DFT results

Formula  System  Theory  Remark  Result
the reaction CCHCHCHCCHC* + O* → CCHCCHCHCC* + OH* on Ru(10-11)  -  harmonic transition-state theory on r²SCAN+rVV10//rev-vdW-DF2  the same calculation in rev-vdW-DF2 missed its lab check on barriers  lg(k_f/s⁻¹) at 200 °C, site-normalised, unit coverages -5.2; lg(k_f/s⁻¹) at 300 °C, site-normalised, unit coverages -2.0; lg(k_f/s⁻¹) at 400 °C, site-normalised, unit coverages 0.2; log10 k_b (s⁻¹ per site, unit coverages) at 300 °C 3.1
elementary step MoO(OH)* + H* → MoO* + H2O* on Mo(321)  -  harmonic transition-state theory on rev-vdW-DF2  this method missed its lab check on barriers; only an estimate, as no saddle converged  lg(k_f/s⁻¹) at 200 °C, site-normalised, unit coverages -2.3; lg(k_f/s⁻¹) at 300 °C, site-normalised, unit coverages 0.4; lg(k_f/s⁻¹) at 400 °C, site-normalised, unit coverages 2.2; log10 k_b (s⁻¹ per site, unit coverages) at 300 °C 11.2
elementary step Rh(CH3)F5* + H* → RhF5* + CH4* on Rh(111)  -  harmonic transition-state theory on optB88-vdW//rev-vdW-DF2  the same calculation in rev-vdW-DF2 missed its lab check on barriers; the saddle is only one stage's, and another may be higher; a much lower path may exist; DFT didn't follow the whole path  lg(k_f/s⁻¹) at 200 °C, site-normalised, unit coverages -0.3; lg(k_f/s⁻¹) at 300 °C, site-normalised, unit coverages 2.0; lg(k_f/s⁻¹) at 400 °C, site-normalised, unit coverages 3.7; log10 k_b (s⁻¹ per site, unit coverages) at 300 °C -4.1
reaction acac* → CH3C(CH)O* + CH3CO* on Al-terminated RuAl(100)  acac: acetylacetonate  harmonic transition-state theory on r²SCAN+rVV10//rev-vdW-DF2  the same calculation in rev-vdW-DF2 missed its lab check on barriers  log₁₀ of the forward rate constant k_f (s⁻¹) at 200 °C 8.4; log₁₀ of the forward rate constant k_f (s⁻¹) at 300 °C 9.2; log₁₀ of the forward rate constant k_f (s⁻¹) at 400 °C 9.8; log10 k_b (s⁻¹ per site, unit coverages) at 300 °C 11.2
the reaction Ti(CH3)2Cp2* + H* → Ti(CH3)Cp2* + CH4* on Al-terminated Al3Ti(110)  -  harmonic transition-state theory on optB88-vdW//rev-vdW-DF2  the same calculation in rev-vdW-DF2 missed its lab check on barriers  lg(k_f/s⁻¹) at 200 °C, site-normalised, unit coverages -0.6; lg(k_f/s⁻¹) at 300 °C, site-normalised, unit coverages 1.9; lg(k_f/s⁻¹) at 400 °C, site-normalised, unit coverages 3.7; log10 k_b (s⁻¹ per site, unit coverages) at 300 °C -6.8
the reaction CpH* → (Cp)* + H* on Co/Si-terminated CoSi2(110)  -  harmonic transition-state theory on RPBE//rev-vdW-DF2  -  log₁₀ of the forward rate constant k_f (s⁻¹) at 200 °C 2.3; log₁₀ of the forward rate constant k_f (s⁻¹) at 300 °C 4.2; log₁₀ of the forward rate constant k_f (s⁻¹) at 400 °C 5.4; log10 k_b (s⁻¹ per site, unit coverages) at 300 °C 6.3; log10 of the probability of reaction per surface impingement from the gas at 300 °C -11.4
the reaction SiH3F* → SiH3* + F* on Si-terminated Mo3Si(110)  -  harmonic transition-state theory on rev-vdW-DF2  this method missed its lab check on barriers  log₁₀ of the forward rate constant k_f (s⁻¹) at 200 °C 7.4; log₁₀ of the forward rate constant k_f (s⁻¹) at 300 °C 8.3; log₁₀ of the forward rate constant k_f (s⁻¹) at 400 °C 9.0; log10 k_b (s⁻¹ per site, unit coverages) at 300 °C 10.0; log10 of the probability of reaction per surface impingement from the gas at 300 °C 0.0
AlCl2* + CuI* → AlCl2I* + Cu* on θ-CuAl2(001) (Al termination)  -  harmonic transition-state theory on rev-vdW-DF2  this method missed its lab check on barriers; the saddle is only one stage's, and another may be higher; DFT didn't follow the whole path  lg(k_f/s⁻¹) at 200 °C, site-normalised, unit coverages 6.2; lg(k_f/s⁻¹) at 300 °C, site-normalised, unit coverages 7.2; lg(k_f/s⁻¹) at 400 °C, site-normalised, unit coverages 8.0
SiH3OCH(CH2N(CH3)2)(CH3)* → SiH2OCH(CH2N(CH3)2)(CH3)* + H* on the Cu(111) surface  -  harmonic transition-state theory on r²SCAN+rVV10//rev-vdW-DF2  the same calculation in rev-vdW-DF2 missed its lab check on barriers; it probably has a faster way to split; DFT didn't follow the whole path  log₁₀ of the forward rate constant k_f (s⁻¹) at 200 °C 13.0; log₁₀ of the forward rate constant k_f (s⁻¹) at 300 °C 13.1; log₁₀ of the forward rate constant k_f (s⁻¹) at 400 °C 13.1; log10 k_b (s⁻¹ per site, unit coverages) at 300 °C 4.9; log10 of the probability of reaction per surface impingement from the gas at 300 °C 0.0
formation of OH* and I* from HI* and O* on the Si-terminated PtSi (011) facet in the b < a < c cell setting  -  harmonic transition-state theory on r²SCAN+rVV10//rev-vdW-DF2  the same calculation in rev-vdW-DF2 missed its lab check on barriers; the surface itself rearranges  lg(k_f/s⁻¹) at 200 °C, site-normalised, unit coverages 11.9; lg(k_f/s⁻¹) at 300 °C, site-normalised, unit coverages 11.8; lg(k_f/s⁻¹) at 400 °C, site-normalised, unit coverages 11.7; log10 k_b (s⁻¹ per site, unit coverages) at 300 °C -10.4
dissociation of adsorbed cyclo[CCCHCHCH] into cyclo[CCCCHCH]* and H* on Al/Ir-terminated IrAl(110)  -  harmonic transition-state theory on rev-vdW-DF2  this method missed its lab check on barriers  log₁₀ of the forward rate constant k_f (s⁻¹) at 200 °C -3.2; log₁₀ of the forward rate constant k_f (s⁻¹) at 300 °C -0.5; log₁₀ of the forward rate constant k_f (s⁻¹) at 400 °C 1.4; log10 k_b (s⁻¹ per site, unit coverages) at 300 °C 8.7
Ir–C2H4 bond cleavage in adsorbed Ir(C2H4), giving Ir* + C2H4*, on Ir(111)  -  harmonic transition-state theory on RPBE//rev-vdW-DF2  -  log₁₀ of the forward rate constant k_f (s⁻¹) at 200 °C -3.6; log₁₀ of the forward rate constant k_f (s⁻¹) at 300 °C -0.9; log₁₀ of the forward rate constant k_f (s⁻¹) at 400 °C 1.0; log10 k_b (s⁻¹ per site, unit coverages) at 300 °C 9.0